DFT-r2SCAN run on trigonal RhLiSe₂ [P-3m1] finished: electron eff. mass (ab plane) = 0.48 m_0, conduction-band effective mass along c = 0.59 m_0
r²SCAN+U+rVV10 run on CeFeBr6 [P-31m] finished: zz component of the Fe electric-field-gradient tensor in its principal axis system = -18.9 ×10²¹ V/m², asymmetry parameter of the electric field gradient at Fe = 0.00, zz component of the Br electric-field-gradient tensor in its principal axis system = -13.4 ×10²¹ V/m², asymmetry parameter of the electric field gradient at Br = 0.93, magnitude of the Br quadrupole coupling constant = 100 MHz, highest nuclear quadrupole resonance frequency of bromine = 56.8 MHz
DFT-r2SCAN run on Y2NiAs [Amm2] finished: average Bader charge of Y = 1.61 e, average Bader charge of Ni = -1.46 e, average Bader charge of As = -1.76 e
DFT-r2SCAN run on trigonal Ti₃ZrC₂S₂ [P3m1] finished: real part ε_1 of the complex permittivity for 633 nm light = 0.62, imaginary part of the dielectric function at 633 nm = 13
DFT-r2SCAN run on orthorhombic EuNa₂F₆ [Amm2], 151Eu nuclear gamma resonance (NGR) spectrum finished: Eu IS vs. EuF₃ = 8.0 mm/s
DFT-r2SCAN run on cubic In₃Pt₂Ca [Pn-3m] finished: B_0 = 84 GPa
r²SCAN+U+rVV10 run on triclinic Os₂CoF₁₂ [P-1] finished: hole band mass in a direction inclined at 7° to [100] = 7.3 m_0, m_h* (19° from b*) = 28 m_0
DFT-r2SCAN run on tetragonal ordered CuSe₀.₅S₀.₅ [P-4m2] finished: zz component of the Cu electric-field-gradient tensor in its principal axis system = -2.29 ×10²¹ V/m², asymmetry parameter of the electric field gradient at Cu = 0.90, magnitude of the Cu quadrupole coupling constant = 12.2 MHz, highest nuclear quadrupole resonance frequency of copper = 6.85 MHz, zz component of the Se electric-field-gradient tensor in its principal axis system = -4.22 ×10²¹ V/m², asymmetry parameter of the electric field gradient at Se = 0.00
DFT-r2SCAN run on orthorhombic Al₂ZnAgSr [Imm2] finished: zz component of the Sr electric-field-gradient tensor in its principal axis system = 1.52 ×10²¹ V/m², asymmetry parameter of the electric field gradient at Sr = 0.38, magnitude of the Sr quadrupole coupling constant = 11.2 MHz, highest nuclear quadrupole resonance frequency of strontium = 1.85 MHz, zz component of the Ag electric-field-gradient tensor in its principal axis system = -1.10 ×10²¹ V/m², asymmetry parameter of the electric field gradient at Ag = 0.50
DFT-r2SCAN run on monoclinic CdCu₂SiTe₂S₂ [C2] finished: B_0 = 65 GPa
DFT-r2SCAN run on tetragonal PtCo₂Fe [I4/mmm] finished: average Bader volume of Fe = 10.3 Å^3, average Bader volume of Co = 10.8 Å^3, average Bader volume of Pt = 17.8 Å^3
DFT-r2SCAN run on cubic InZn₄Mg [F-43m] finished: unscreened intraband plasma energy = 8.36 eV, lowest plasmon energy = 11.78 eV, localised surface plasmon Q factor (−ε_1/ε_2) for 633 nm light = 2.8, solar absorptance of an opaque sample = 10 %, VLT (10 nm film) = 14 %, average interband contribution to Im(ε) in the 800–2500 nm range = 112
r²SCAN+rVV10 run on orthorhombic U₂Fr₂S₅ [Cmce] finished: ΔE_hull = 0.0 meV per atom, density ρ = 7.08 g cm⁻³, ΔH_f (incl. SOC) = -1.726 eV per atom
DFT-r2SCAN run on monoclinic NbRhBaO₆ [C2] finished: minimum Rh–O interatomic distance = 1.87 Å, minimum Nb–O interatomic distance = 1.89 Å, minimum Ba–O interatomic distance = 2.63 Å
r²SCAN+rVV10 run on trigonal ordered Zr₀.₅Ti₀.₅S₂ [P-3m1] finished: modulus of elasticity in shear = 27.6 GPa, Young's modulus of elasticity = 67.0 GPa, ν = 0.22, density ρ = 3.51 g cm⁻³, bulk modulus of elasticity = 31.1 GPa, universal anisotropy factor A_U = 4.3
DFT-r2SCAN run on WMo [P21/m] finished: ρ × λ (worst axis) = 7.84 ×10⁻¹⁶ Ω m²
DFT-r2SCAN run on orthorhombic GaCo₅Sc₆ [Immm] finished: ω_p = 3.49 eV, √⟨v_F²⟩ = 4.37 ×10⁵ m/s, ρ_0λ product = 19.8 ×10⁻¹⁶ Ω m², minimum plasma energy ħω_p = 2.63 eV, ω_p,max = 3.93 eV, ρλ along the most favorable axis = 15.7 ×10⁻¹⁶ Ω m²
DFT-r2SCAN run on orthorhombic CuZrY [Cmcm] finished: formation energy from the elements = -0.11 eV per atom
r²SCAN+rVV10 run on monoclinic C₂₀H₁₄F₂ [P2₁/c] finished: energy spacing of the two uppermost valence bands = 0.07 eV
r²SCAN+rVV10 run on rhombohedral ScAc₃Rb₄S₈ [R-3m] finished: formation energy from the elements = -2.10 eV per atom
DFT-r2SCAN run on SrAgIn3 [I4mm] finished: PDOS(E_F) of strontium 4d orbitals per eV per atom of Sr = 0.36, PDOS(E_F) of silver 4d orbitals per eV per atom of Ag = 0.051, PDOS(E_F) of indium 5s orbitals per eV per atom of In = 0.059, PDOS(E_F) of indium 5p orbitals per eV per atom of In = 0.39
DFT-r2SCAN run on RbOH [Cmc21] finished: formation energy from the elements = -1.41 eV per atom; vs experimental value: RbOH (P21/m): formation enthalpy = -98.9 kcal/mol (298 K)
DFT-r2SCAN run on Ti5Re4Ga [P4/mmm] finished: average Bader charge of Ti = 1.33 e, average Bader charge of Re = -1.43 e, average Bader charge of Ga = -0.94 e
r²SCAN+rVV10 run on tetragonal Ca₂Ba₂Sb₂S [I4/mmm] finished: average Bader volume of Ba = 32.3 Å^3, average Bader volume of Ca = 14.6 Å^3, average Bader volume of Sb = 60.9 Å^3, average Bader volume of S = 28.9 Å^3